DFT results

- AlN(10-10) passivated with one OH group on every outermost Al and one H atom on every outermost N, band of the O-H stretch of hydrogen-bonded OH bonded to Al (one mode per cell) at the reacting site after the step O-H* + SiMe3(NMe2) → O-SiMe3* + HNMe2, cell area 0.9 nm²: r2SCAN+rVV10 (remark: the product may have lower forms) harmonic wavenumber 3690 cm-1, harmonic wavenumber with D in place of H 2687 cm-1
- bixbyite In2O3 (space group Ia-3, no. 206), oxygen–oxygen defect pair (O_i–O_i), charge -2, C1 symmetry, local vibrational mode: the 5th highest of 5: DFT-r2SCAN (remark: its lab check passed, but had no case like this; may lie within the host's longitudinal optical band) harmonic wavenumber 641 cm-1, harmonic wavenumber (¹⁸O in place of ¹⁶O at both of the defect's O) 637 cm-1
- α-cristobalite SiO2(101) with 4.9 single silanols per nm², band of the rock of CH3 bonded to Si (mixed with the antisymmetric Si-C stretch of CH3 bonded to Si; the 2nd highest in wavenumber of 3 such; 2 modes per cell) at the reacting site after the step O-H* + SiMe3(NMe2) → O-SiMe3* + HNMe2, 1.6 nm² cell: HSE06-D3(BJ) (remark: such values missed their lab check in r2SCAN+rVV10; the product may have lower forms) harmonic wavenumber (intensity-weighted mean) 773 cm-1
- tetragonal SnO, nitrogen–indium defect pair (N_O–In_Sn), charge 0, Cs symmetry, local vibrational mode: the highest of 2: PBEsol at r2SCAN's lattice (remark: its lab check passed, but had no case like this) harmonic wavenumber 558 cm-1
- Ge, hydrogen–arsenic defect pair (H_i–As_Ge), at the measured lattice, charge 0, C3v symmetry, local vibrational mode: the highest of 2, mainly a stretch of Ge-H: DFT-PBEsol (remark: the cell may be too small) harmonic wavenumber (64-site cell, one k-point) 1603 cm-1
- α-Al2O3 (space group R-3c, no. 167), magnesium–carbon defect pair (Mg_Al–C_Al), charge +3, C1 symmetry, local vibrational mode: the 3rd highest of 3, mostly of atoms other than the defect's C: DFT-r2SCAN (remark: its lab check passed, but had no case like this; the ground state's spin is unsure) harmonic wavenumber 1056 cm-1
- aminated monoclinic HfO2(001), with 3.8 bridging NH2 and 3.8 bridging OH per nm², band of the bend of OH bonded to two Hf (the higher in wavenumber of 2 such; 3 modes per cell) at the reacting site before the step N-H* + HfCl4 → N-HfCl3* + HCl, 1.1 nm² cell: rev-vdW-DF2 (remark: such values missed their lab check in r2SCAN+rVV10) harmonic wavenumber (intensity-weighted mean) 1199 cm-1
- mixed adlayer of H2S, SH and H on sphalerite-structure ZnS(110), formed by adsorbing one molecule per top-layer Zn and dissociating a third of the molecules, band of the S-H stretch of hydrogen-bonded SH2 bonded to Zn (the higher in wavenumber of 2 such; one mode per cell) at the reacting site after the step S-H* + MoO2Cl2 → S-MoO2Cl* + HCl, cell area 1.2 nm²: rev-vdW-DF2 (remark: the product may have lower forms) harmonic wavenumber 2428 cm-1
- bare (111)-oriented Rh, band of the antisymmetric deformation of CH3 bonded to C (mixed with the scissor of CH2 bonded to C and Rh; the lower in wavenumber of 2 such; one mode per cell) at the reacting site after the step ZnEt2 → ZnEt* + Et*, cell area 1.0 nm²: rev-vdW-DF2 (remark: such values missed their lab check in r2SCAN+rVV10; the product may have lower forms) harmonic wavenumber 1375 cm-1
- bare (0001)-oriented Ru, band of the C-H stretch of CH3 bonded to C (the higher in wavenumber of 2 such; 2 modes per cell) at the reacting site after the step SiH3(NiPr2) → SiH3* + NiPr2*, cell area 1.0 nm²: DFT-PBEsol (remark: such values missed their lab check in r2SCAN+rVV10; the product may have lower forms) harmonic wavenumber (intensity-weighted mean) 2975 cm-1
- 2H-WS2 (space group P63/mmc), C on S's site next to C on S's site, 2H polytype, at the measured lattice, charge -1, D3h symmetry, local vibrational mode: the 2nd highest of 5, shared by the defect's C and C, 2-fold degenerate: DFT-PBEsol harmonic wavenumber 680 cm-1
- GaN, nitrogen–boron defect pair (N_i–B_Ga), charge +2, Cs symmetry, local vibrational mode: the 7th highest of 11, mostly of atoms other than the defect's N and B, in a phonon gap: DFT-r2SCAN (remark: its lab check passed, but had no case like this) harmonic wavenumber 519 cm-1, harmonic wavenumber (¹⁰B in place of ¹¹B at the defect's B) 520 cm-1, harmonic wavenumber (¹⁵N in place of ¹⁴N at an N 1.47 Å from the defect's B) 510 cm-1
- Si0.5Ge0.5(100) bearing OH at the Si end and H at the Ge end of each dimer, zigzagging along the dimer row, band of the Si-O stretch of OH bonded to Si (mixed with the bend of OH bonded to Si; motion of the slab's own bonds; the higher in wavenumber of 2 such; 2 modes per cell) at the reacting site before the step O-H* + SiMe3(NMe2) → O-SiMe3* + HNMe2, cell area 1.2 nm²: rev-vdW-DF2 (remark: one random arrangement of the alloy) harmonic wavenumber (intensity-weighted mean) 854 cm-1
- bare (110)-oriented Mo, band of the bend of NH bonded to C and two Mo (mixed with the bend of CH bonded to two C and two Mo; the highest in wavenumber of 3 such; one mode per cell) at the reacting site after the step aniline → NHPh* + H* (aniline dissociates at a bond to H), cell area 1.1 nm²: rev-vdW-DF2 (remark: such values missed their lab check in r2SCAN+rVV10; the product may have lower forms) harmonic wavenumber 1130 cm-1
- Si(001)-(2×1) slab with the remaining surface sites passivated by hydrogen, band of the antisymmetric Ge-H stretch of GeH3 bonded to Ge (mixed with the antisymmetric Ge-H stretch of GeH3 bonded to Si; 2 modes per cell) at the reacting site after the step Ge2H6(g) → GeH3* + GeH3* (at the two atoms of one dimer (bare Si and bare Ge)), cell area 2.4 nm²: r2SCAN+rVV10 (remark: the product may have lower forms) harmonic wavenumber (intensity-weighted mean) 2144 cm-1, anharmonic wavenumber (Morse estimate) 2066 cm-1, harmonic wavenumber with D in place of H 1529 cm-1
- otherwise clean Si0.25Ge0.75(001)-2×1, band of the bend of SiH bonded to two Ge and Si (mixed with the bend of SiH bonded to three Ge; the higher in wavenumber of 2 such; one mode per cell) at the reacting site before the step H* + H* → H2(g) (at neighbouring atoms of two dimers in one row (Si-H and Si-H)), cell area 2.5 nm²: DFT-PBEsol harmonic wavenumber 577 cm-1
- β-Si3N4(0001) with 6.0 NH2/nm² and 6.0 NH/nm², band of the antisymmetric N-H stretch of weakly hydrogen-bonded NH2 bonded to Hf and Si (the lower in wavenumber of 2 such; one mode per cell) at the reacting site before the step N-HfCl(NH2)2* + NH3 → N-Hf(NH2)3* + HCl (earlier: HfCl4 binds at N-H and loses Cl as HCl, then NH3 replaces the grafted group's Cl with NH2, releasing HCl (twice)), cell area 1.5 nm²: r2SCAN+rVV10 (remark: such values missed their lab check in r2SCAN+rVV10) harmonic wavenumber 3521 cm-1, harmonic wavenumber with D in place of H 2586 cm-1
- 4H-SiC (space group P63mc), Al on Si's site next to a vacancy of C, 4H polytype, charge -2, Cs symmetry, local vibrational mode: the 3rd highest of 3, mostly of atoms other than the defect's Al, in a phonon gap: PBEsol at r2SCAN's lattice (remark: its lab check passed, but had no case like this) harmonic wavenumber 658 cm-1
- 2H-WSe2, phosphorus–oxygen defect pair (P_Se–O_Se), 2H polytype, at the measured lattice, charge -1, C3v symmetry, local vibrational mode: the 2nd highest of 5, 2-fold degenerate: DFT-r2SCAN harmonic wavenumber 478 cm-1, harmonic wavenumber (¹⁸O in place of ¹⁶O at the defect's O) 451 cm-1
- bare (111)-oriented Ir, band of the bend of CH bonded to two C and Co (the 5th highest in wavenumber of 6 such; 2 modes per cell) at the reacting site after the step CoCp(CO)2 → Co(C5H5)(CO)* + CO*, cell area 1.0 nm²: DFT-PBEsol (remark: such values missed their lab check in r2SCAN+rVV10; the product may have lower forms) harmonic wavenumber (intensity-weighted mean) 914 cm-1
- GaAs, lithium–gallium defect pair (Li_i–Ga_As), charge -1, C3v symmetry, local vibrational mode: the 3rd highest of 3, mostly of atoms other than the defect's Li: RPBE at r2SCAN's lattice (remark: may lie within the host's longitudinal optical band) harmonic wavenumber (64-site cell, one k-point) 300 cm-1
- 2H-MoS2 (space group P63/mmc, no. 194), oxygen–fluorine defect pair (O_S–F_S), 2H polytype, at the measured lattice, charge -1, Cs symmetry, local vibrational mode: the 3rd highest of 4: DFT-PBEsol (remark: may lie within the host's longitudinal optical band) harmonic wavenumber 485 cm-1
- a-InGaZnO4 (6.9 OH/nm²), band of the bend of OH bonded to Ga and In (mixed with the Si-O stretch of O bonded to Ga and Si; one mode per cell) at the reacting site after the step O-H* + O-SiH3* → (O)2SiH2* + H2 (earlier: SiH3(NiPr2) binds at O-H and loses NiPr2 as HNiPr2), cell area 1.2 nm²: rev-vdW-DF2 (remark: such values missed their lab check in r2SCAN+rVV10; one small patch, and a learned potential made the glass; the product may have lower forms) harmonic wavenumber 927 cm-1
- rhombohedral LaAlO3 (space group R-3c, no. 167), vacancy–nitrogen defect pair (v_O–N_O), charge +3, C1 symmetry, local vibrational mode: the only one found about its light atoms, mainly a stretch of Al-N: RPBE at r2SCAN's lattice (remark: its lab check passed, but had no case like this; may lie within the host's longitudinal optical band) harmonic wavenumber 789 cm-1